PET-OMAD-S (machine-learned potential) run on Ga2AlN3 (C222) finished: energy relative to the C2221 order = 0.463 meV/atom